First-principles data

Q: What does PBEsol ΔSCF on r2SCAN+rVV10 geometries give for a surface W atom (bonded to 10 W, and to Ti and I of the adsorbate; level with the adsorbate-free surface's top heavy atom; one of 4 alike) beside reacted TiI4 (split into I3Ti (on W) and I (on W)) on bare W(110) (coverage 0.88 per nm²) (remark: its lab check passed, but had no case like this; other products may be lower)?
A: The core-level W 4f7/2 binding energy (from the Fermi level, calibrated to one measured line) is 31.12 eV and the core-level W 4f7/2 binding-energy shift (relative to the substrate's own line) is -0.27 eV.

Q: What does r²SCAN give for Os on Ga's site in zinc-blende GaP (F-43m) (net spin 0 μB at charge +1 and 1 μB at charge 0) (remark: this method missed its lab check)?
A: The transition level above valence band (+1/0) is 0.78 eV and the transition level below conduction band (+1/0) is 1.07 eV.

Task: estimate the r2SCAN+rVV10//rev-vdW-DF2 result for Si2H6 adsorbed on Ni-terminated δ-Ni2Si(100) (axes b < a < c) precovered with 13.4 Si per nm² (1.05 nm² cell) (remark: the same calculation in rev-vdW-DF2 missed its lab check on clean surfaces; it may split as it lands; it binds differently on the clean surface).
Answer: change in adsorption energy from the clean surface (positive if weaker) 3.01 eV

Task: estimate the HSE result for substitutional zinc (Zn_Hf) near the interface in an amorphous HfO2-on-InGa3Zn2O8 stack, both layers amorphous (1.7 Å into the amorphous HfO2 from interface 1, at a site bonded to 6 O) (remark: one site in one model; involves a charge at which the stack's own anions bond to each other; not converged with the cell's size; this method missed its lab check; includes rebonding).
Answer: mass-weighted displacement ΔQ between the charge states (0/-2) 13.0 amu^½ Å

Q: What does HSE06 ΔSCF on r2SCAN+rVV10 geometries give for a C atom (in C9H17N2Zr; bonded to H, 2 C and Zr; one of 5 alike) of the adsorbed product of the step Si-H* + ZrCp(NMe2)3 → Si-Zr(C5H5)(NMe2)2* + HNMe2 on Si(100)-(2×1), with one H on each dimer atom (coverage 0.85 per nm²) (remark: not checked against measurements; the product may have lower forms)?
A: The core-level C 1s binding-energy shift (relative to C bonded to H, 2 C and Zr in gaseous ZrCp(NMe2)3) is -0.15 eV.

Q: What does RPBE//r2SCAN+rVV10 give for the reaction O(surface) + Br2(g) → 2 Br(surface) + 1/2 O2(g) on initially clean monoclinic WO3(001) with 2.8 O per nm² each replaced by 2 Br (1.08 nm² cell) (remark: not checked against measurements)?
A: The mean reaction energy (from zero up to this coverage) is 1.76 eV.

Q: What does optB86b-vdW give for a bilayer of BiTeCl (Te-Bi-Cl from the bottom) in AbC BcA stacking (sites lettered from the bottom, anions in capitals) (remark: not checked against measurements)?
A: The electrostatic potential step (vacuum above minus below) is -1925.0 mV, the interlayer shear mode of rigid layers is 12.3 cm-1 and the interlayer breathing mode of rigid layers is 23.0 cm-1.

Q: What does harmonic transition-state theory on RPBE//rev-vdW-DF2 give for the reaction Ir(acac)3* → Ir(CH3C(O)CC(CH3)O)(acac)2* + H* on Ir(211) precovered with 5.5 O per nm² (1.82 nm² cell, acac: acetylacetonate) (remark: the layer rearranges into a higher form than its reference, and a lower one may exist; the search may have missed a lower arrangement of the layer; any barrier to entering the layer is left out; may be too fast, as any rise to the separated fragments isn't counted)?
A: The log10 of the reaction probability per collision from the gas (300 °C, if the layer doesn't block it) is -29.9.

Task: estimate the r²SCAN result for a Ga atom (with a share of the trapped electrons; neighbours O at 1.92, 1.92 and 2.07 Å; nearest metal Zn at 2.36 Å; 3.43 Å from the defect) at interstitial H (charge -1; as a hydroxyl; nearest metals Ga at 2.4 Å, Zn at 2.5 Å, Zn at 2.5 Å, Ga at 2.8 Å and Ga at 3.0 Å) in a-Ga-Zn-O (cation ratio Ga:Zn = 1:1) (remark: such values missed their lab check; a learned potential made the glass; metals trap two of the electrons).
Answer: quadrupole coupling C_Q of ⁷¹Ga -25.4 MHz and field-gradient asymmetry η 0.84

Task: estimate the HSE result for an O vacancy complexed with added fluorine near the interface of an Al2O3 film with its Ge(001) substrate (0.4 Å into the amorphous Al2O3 from interface 1, the upper (001) face of Ge against Al2O3) (remark: one site in one model).
Answer: net spin moment (charge state 0) 1 μB, length of the F atom's shortest bond, to Al (charge state 0) 1.728 Å, intrinsic atomic orbital (IAO) charge of the F atom (charge state 0) -0.56 e and largest Hirshfeld spin of one atom, on Ge (charge state 0) 0.34 μB

Q: What does LDA on r2SCAN+rVV10 geometries give for an unsupported 8-cation-layer (101) slab cleaved from ferroelectric o-Hf0.5Zr0.5O2 (Pca21) (polar axis c, Hf and Zr in alternate planes, at -3% biaxial strain, bare) (remark: not checked against measurements; includes the effect of the field from its faces' net charge; it may have no barrier to the lower form; only metastable)?
A: The excess energy per surface area (mean of both faces, relative to the equally strained crystal) is 2.186 J/m² and the energy relative to the bulk monoclinic (P21/c) phase without strain is 668.7 meV per cation.

Q: What does finite-field PBEsol give for those unreacted O-H bonds that were held in place (1 per cell) around the step O-H* + MoO2Cl2 → O-MoO2Cl* + HCl on saturated GaAs(110) with one Ga–OH bond per topmost Ga and one As–H bond per topmost As (1.4 nm² cell) (remark: not checked against measurements; each bond is taken as a local mode)?
A: The summed infrared intensity of their stretches (before the step, field normal to the surface) is 9 km/mol.

Task: estimate the optB88-vdW//rev-vdW-DF2 result for the elementary step SiCl2I2* → SiClI2* + Cl* on the Si-terminated (210) surface of HfSi (cell with b < c < a) (remark: not checked against measurements; a pose with a barely broken bond is lower).
Answer: reaction energy (each species adsorbed separately) -1.20 eV

Q: What does RPBE//rev-vdW-DF2 give for the reaction Sc(CH3NC(CH3)NCH2)Cp2* → ScCp2* + CH3NC(CH3)NCH2* on Sc/Si-terminated ScSi(010) (axes c < a < b) (remark: an adsorbate's ring lies on the surface, and has nearly left its metal; only an estimate, as no saddle converged)?
A: The activation barrier from the adsorbed reactant is 0.82 eV.

Task: estimate the DD-PBE0 on HSE06 geometries result for Ge_Y–V_O in cubic Y2O3 (charge 0, spin 1/2, on the Y site with 6 O at a mean 2.28 Å, about C1 symmetry) (remark: this charge is never the stable one).
Answer: net spin on all the Ge atoms 0.39 electrons, net spin on all the O atoms 0.29 electrons and net spin on all the Y atoms 0.32 electrons

Q: What does r2SCAN+rVV10 give for MeOH adsorbed on β-Si3N4(0001) with 6.0 Cl and 6.0 NH per nm² (coverage 0.67 per nm², intact) (remark: not checked against measurements)?
A: The adsorption energy (negative if bound) is -0.25 eV.

Task: estimate the RPBE on rescaled rev-vdW-DF2 geometries result for Cu_Si in Ti5Si3(0001) (Si/Ti-terminated, site depth 5.1 Å) (remark: the same calculation in rev-vdW-DF2 missed its lab check on pure metals).
Answer: substitution energy (Cu taken from solid Cu, Si returned to solid Si) 2.06 eV

Q: What does HISS give for interstitial O in amorphous In-Ga-Zn oxide (In:Ga:Zn = 1:4:1) (Fermi level at the conduction band minimum, against ½O2) (remark: a learned potential made the glass; not checked against measurements, and a related check on crystals missed)?
A: The standard deviation over sites of the formation energy (charge -2) is 0.41 eV.

Task: estimate the PBEsol on r2SCAN geometries result for one impact of a neutral 25 eV Kr atom on amorphous SiO2 covered with Si-CH3 at 4.1 per 100 Å² (incident along the normal, on a line that passes 0.98 Å from H 1.2 Å above the top and 1.54 Å from H 1.4 Å above the top, slab at 0 K, at the moment of the greatest force on the projectile) (remark: not checked against measurements; one trajectory, not a mean; a learned potential made the glass).
Answer: potential energy (relative to the slab at rest and the projectile far away) 6.08 eV

Task: estimate the HSE result for Mg_Al–Zn_Al in 2H-AlN (charge +1, spin 3/2, about C1 symmetry, nucleus: N with 3 Al at 1.89 to 1.92 Å and 1 Zn at 2.07 Å, 6.12 Å from the atom with the most spin) (remark: the ground state is unsure).
Answer: principal ¹⁴N hyperfine value (smallest in size) -2.79 MHz, principal ¹⁴N hyperfine value (middle in size) -3.53 MHz, principal ¹⁴N hyperfine value (largest in size) 20.9 MHz and core-polarization part of the isotropic ¹⁴N hyperfine coupling -8.33 MHz

Q: What does r2SCAN+rVV10 give for the reaction Al(CH3)3(g) + H* → Al(CH3)2* + CH4(g) (exchange with a surface group; the two bonds swap partners) at a surface Si atom on 3C-SiC(001) 2×1 covered by H (1.52 nm² cell)?
A: The zero-point correction to the activation barrier (from the adsorbed state) is -0.04 eV, the zero-point correction to the transition-state energy (relative to the separated reactants) is -0.03 eV, the zero-point correction to the adsorption energy before reaction is 0.00 eV and the zero-point correction to the reaction energy (from the separated reactants to the separated products) is 0.04 eV.

Q: What does harmonic transition-state theory on RPBE//rev-vdW-DF2 give for the decomposition of surface-bound Al(CH3)2Cl to surface-bound Al(CH3)Cl and CH3 on aluminum-terminated Ni2Al3(10-11)?
A: The log10 of the forward rate constant in s⁻¹ (200 °C) is 10.1, the log10 of the forward rate constant in s⁻¹ (300 °C) is 10.6, the log10 of the forward rate constant in s⁻¹ (400 °C) is 10.9, the log10 of the backward rate constant in s⁻¹ (300 °C, per site at unit coverages) is 6.5 and the log10 of the reaction probability per collision from the gas (300 °C) is -0.2.

Task: estimate the rev-vdW-DF2 result for subsurface interstitial P under the Si-terminated PtSi(011) surface (axes b < a < c, 1.3 P atoms/nm², most stable site up to 2.37 Å deep) (remark: metastable, as a structure with a displaced host atom lies over 1 eV lower).
Answer: height of P above the clean surface's top atoms -2.39 Å, distance from P to the nearest Si 2.20 Å, distance from P to the nearest Pt 2.42 Å and Bader charge of P -0.63 e

Q: What does PBE0-D3(BJ)//ωB97X-D3(BJ) give for the reaction of Cu(dmap)2 with CH3 in the gas phase to form Cu(CH3N(CH3)CHCH(CH3)O)(dmap) + CH4 (dmap: 1-dimethylamino-2-propoxide) (remark: the same calculation in ωB97M-V missed its lab check on transition metals' reaction enthalpies)?
A: The reaction enthalpy at 298 K is -88.1 kJ/mol.

Task: estimate the HISS result for O-vacancy defect in a-In-Ga-Sn-O of metal composition In:Ga:Sn = 1:1:1 (atomic) (Fermi level at the conduction band minimum, against ½O2) (remark: a learned potential made the glass; not checked against measurements; some of its traps are shallow in r2SCAN, and may ionise in a larger cell).
Answer: standard deviation over sites of the formation energy (charge 0) 0.68 eV

Q: What does ωB97X-D3(BJ) give for an intermediate of the gas-phase protolysis PtH(CH3)(cod) + H2 → PtH2(cod) + CH4 (singlet, whose only reacting bonds are the old Pt-C and the new Pt-H; cod: 1,5-cyclooctadiene)?
A: The Pt-C distance (bond that the reaction breaks) is 2.16 Å, the Pt-C Mayer bond order (bond that the reaction breaks) is 0.77, the H-H distance (bond that the reaction breaks) is 2.08 Å, the H-H Mayer bond order (bond that the reaction breaks) is 0.04, the Pt-H distance (bond that the reaction forms) is 1.62 Å and the Pt-H Mayer bond order (bond that the reaction forms) is 0.76.

Q: What does BEEF-vdW on rev-vdW-DF2 geometries give for an ordered monolayer of the thiol C8H18S (R-SH → RS* + ½ H2, R = octyl) on pristine TiN(100) (3.2 molecules per nm², 2 per cell) (remark: this kind of calculation missed its lab check; such changes were mostly too negative)?
A: The change in work function on coating is 0.92 eV.

Q: What does ωB97M-V/SMD//B3LYP-D4 give for Si–Si bond scission in SiH3-SiH3 (Si cluster model) by aqueous HF2⁻ (1 further explicit water, etchant at 1 mol/L, associative path) (remark: this method missed its lab check; with so few waters the separated reactants lie too high, so the etchant seems too reactive)?
A: The Gibbs energy of the reactant complex relative to the separated reactants (25 °C) is 31.1 kJ/mol, the Gibbs energy of the intermediate relative to the separated reactants (adduct, 25 °C) is 60.9 kJ/mol, the Gibbs energy of the second transition state relative to the separated reactants (Si-Si breaks and 2 H transfers, 25 °C) is 95.1 kJ/mol and the Gibbs energy of the product complex relative to the separated reactants (25 °C) is -85.7 kJ/mol.

Task: estimate the r²SCAN result for an O atom (bonded to 3 Ga; 3.55 Å from the defect) at interstitial H (charge +1; as a hydroxyl; nearest metals Ga at 2.3 Å, Zn at 2.4 Å, Ga at 2.5 Å, Ga at 2.5 Å and Zn at 2.6 Å) in amorphous Ga-Zn oxide (Ga:Zn = 2:1) (remark: such values missed their lab check; a learned potential made the glass).
Answer: quadrupole coupling C_Q of ¹⁷O 6.22 MHz and field-gradient asymmetry η 0.07

Task: estimate the HSE06 on r2SCAN geometries result for an O atom (neighbours Ga at 1.83 Å (which has 5 O), Ga at 1.88 Å (5 O), Ga at 1.99 Å (6 O); 2.65 Å from the defect) at interstitial H (charge -1; as H on metal; nearest metals Ga at 1.5 Å, In at 2.3 Å, Ga at 3.2 Å, In at 3.3 Å and Ga at 3.3 Å) in a-In-Ga-O (cation ratio In:Ga = 1:1) (remark: such values missed their lab check; a learned potential made the glass; usually not the lowest form at this charge).
Answer: quadrupole coupling C_Q of ¹⁷O 4.53 MHz and field-gradient asymmetry η 0.67

Q: What does ωB97M-V//ωB97X-D3(BJ) give for the gas-phase protolysis WF4I2 + HI → WF3I3 + HF?
A: The Eckart tunneling factor at the highest transition state (100 °C) is 1.8, the Eckart tunneling factor at the highest transition state (200 °C) is 1.4, the Eckart tunneling factor at the highest transition state (300 °C) is 1.3 and the Eckart tunneling factor at the highest transition state (400 °C) is 1.2.

Task: estimate the r2SCAN with HSE06 band edges result for Co_i in cubic ordered Ga0.75Al0.25P (#215) (an ordered alloy) (remark: a lower state may be missing).
Answer: highest stable charge 1 e and lowest stable charge -1 e